DFT results

| Compound | Symmetry | Functional | Remark | Mixing energy relative to Zn$_{2}$NF and Zn$_{2}$NH in the I41/amd structure [meV/atom] |
|---|---|---|---|---|
| Zn$_{8}$N$_{4}$H$_{3}$F | No. 21 | DFT (PBEsol) | doubtful: it relaxed to a cell whose proportions differ from the given one's by over 8% | -8.757 |